First-principles data

tetragonal KPdPS₄ in P4₂/mnm by r2SCAN and r2SCAN+rVV10 -> electronic permittivity 4.14, ionic permittivity 1.71, refractive index 2.03, birefringence 0.343, reflectance below the gap 0.116, electronic polarisability 23.3 Å³ per formula unit